Q: What does optB88-vdW on rev-vdW-DF2 geometries give for an ordered monolayer of the carboxylic acid C12H22O2 (R-COOH → RCOO* + H*, R = undec-10-enyl, H* on a surface anion) on pristine (101̄0) face of GaN (coverage 3.04 molecules nm⁻², 1 per surface cell) (remark: not checked against measurements)?
A: The ΔE_rxn per molecule (vs uncoated surface + gas, negative if favourable) is -4.66 eV.

Task: estimate the rev-vdW-DF2 result for an ordered monolayer of the thiol C12H26S (R-SH → RS* + ½ H2, R = dodecyl) on pristine Pd(111) (coverage 3.81 molecules nm⁻², 1 per surface cell) (remark: not checked against measurements; r2SCAN+rVV10's magnetism here may be an artefact).
Answer: ΔE_rxn per molecule (vs uncoated surface + gas, negative if favourable) -2.62 eV, area-normalized reaction energy with respect to the uncoated substrate and the vapor (negative values favorable) -10.0 eV/nm² and Φ_bare 5.59 eV

Task: estimate the rev-vdW-DF2 result for an ordered monolayer of the carboxylic acid C19H38O2 (R-COOH → RCOO* + H*, R = octadecyl, H* on a surface anion) on pristine (110) face of RuO₂ (coverage 3.4 molecules nm⁻², 2 per surface cell) (remark: not checked against measurements; r2SCAN+rVV10's magnetism here may be an artefact; without spin, though the layer may be magnetic).
Answer: ΔE_rxn per molecule (vs uncoated surface + gas, negative if favourable) -3.79 eV and area-normalized reaction energy with respect to the uncoated substrate and the vapor (negative values favorable) -12.9 eV/nm²

Q: What does BEEF-vdW on rev-vdW-DF2 geometries give for an ordered monolayer of the alkyne C14H26 (R-C≡CH → RCC* + ½ H2, R = dodecyl) on bare Al(111) (3.63 molecules per nm², 1 per cell) (remark: not checked against measurements; a thicker slab binds a little more weakly)?
A: The ΔE_rxn per molecule (vs uncoated surface + gas, negative if favourable) is -1.18 eV.

Task: estimate the BEEF-vdW on rev-vdW-DF2 geometries result for an ordered monolayer of the sulfonic acid C8H18O3S (R-SO3H → RSO3* + ½ H2, R = octyl) on pristine Ni(111) (coverage 4.81 molecules nm⁻², 1 per surface cell) (remark: not checked against measurements).
Answer: ΔE_rxn per molecule (vs uncoated surface + gas, negative if favourable) -1.07 eV and Φ_bare 5.27 eV

Q: What does optB88-vdW on rev-vdW-DF2 geometries give for an ordered monolayer of the amine C8H19N (R-NH2 → RNH2*, R = octyl) on pristine Au(111) (coverage 5.49 molecules nm⁻², 2 per surface cell) (remark: not checked against measurements; without the herringbone reconstruction; not every molecule is bonded to the surface)?
A: The ΔE_rxn per molecule (vs uncoated surface + gas, negative if favourable) is -1.49 eV.

Task: estimate the rev-vdW-DF2 result for an ordered monolayer of the carboxylic acid C9H18O2 (R-COOH → RCOO* + H*, R = octyl, H* on a surface anion) on bare tetragonal SrTiO3(001), TiO2-ended (coverage 3.3 molecules nm⁻², 1 per surface cell) (remark: not checked against measurements).
Answer: ΔE_rxn per molecule (vs uncoated surface + gas, negative if favourable) -2.74 eV and area-normalized reaction energy with respect to the uncoated substrate and the vapor (negative values favorable) -9.1 eV/nm²

Q: What does r2SCAN+rVV10 on rev-vdW-DF2 geometries give for an ordered monolayer of the thiol C6H6S (R-SH → RS* + ½ H2, R = phenyl) on pristine (100) face of ZrN (coverage 3.18 molecules nm⁻², 1 per surface cell) (remark: not checked against measurements)?
A: The ΔE_rxn per molecule (vs uncoated surface + gas, negative if favourable) is -2.64 eV and the Φ_bare is 2.28 eV.

Task: estimate the r2SCAN+rVV10 on rev-vdW-DF2 geometries result for an ordered monolayer of the thiol C6HF5S (R-SH → RS* + ½ H2, R = pentafluorophenyl) on pristine Ir(111) (coverage 3.93 molecules nm⁻², 2 per surface cell) (remark: not checked against measurements; a thicker slab probably binds a little more strongly).
Answer: ΔE_rxn per molecule (vs uncoated surface + gas, negative if favourable) -2.01 eV

Task: estimate the BEEF-vdW on rev-vdW-DF2 geometries result for an ordered monolayer of the carboxylic acid C11H5F17O2 (R-COOH → RCOO* + ½ H2, R = 1H,1H,2H,2H-perfluorodecyl) on unpassivated θ-TaN(0001), Ta-terminated (coverage 3.84 molecules nm⁻², 2 per surface cell) (remark: not checked against measurements; the uncoated surface has a lower, rebuilt form; a carboxylate has bent over, and binds through its carbon too).
Answer: ΔE_rxn per molecule (vs uncoated surface + gas, negative if favourable) -3.29 eV

Q: What does rev-vdW-DF2 give for an ordered monolayer of the thiol C8H18S (R-SH → RS* + ½ H2, R = octyl) on bare Cu(110) (5.58 molecules per nm², 1 per cell) (remark: not checked against measurements; without the metal adatoms that real thiolates bind; a thicker slab binds a little more weakly)?
A: The ΔE_rxn per molecule (vs uncoated surface + gas, negative if favourable) is -2.08 eV and the area-normalized reaction energy with respect to the uncoated substrate and the vapor (negative values favorable) is -11.6 eV/nm².

Task: estimate the rev-vdW-DF2 result for an ordered monolayer of the carboxylic acid C13H26O2 (R-COOH → RCOO* + ½ H2, R = dodecyl) on bare Re(0001) (5.08 molecules per nm², 1 per cell) (remark: not checked against measurements).
Answer: ΔE_rxn per molecule (vs uncoated surface + gas, negative if favourable) -2.32 eV, area-normalized reaction energy with respect to the uncoated substrate and the vapor (negative values favorable) -11.8 eV/nm² and Φ_bare 5.29 eV